Q: What does HSE06 on r²SCAN+rVV10 geometries give for a substrate-free HfO2 film 6 cation layers thick, cut parallel to the (001) plane of the tetragonal P42/nmc crystal (indexed on a 3.6 × 3.6 × 5.2 Å cell, with 4 H2O taken up on each face per 25 Å² cell) (remark: not checked against measurements; the film left that phase as it relaxed, and what it became depends on the search)?
A: The surface excess energy per unit area relative to the parent crystal and gaseous H2O at 0 K, averaged over both sides is -1.018 J/m^2 and the formation energy relative to monoclinic P21/c bulk and gas-phase H2O at 0 K is -114.5 meV per cation.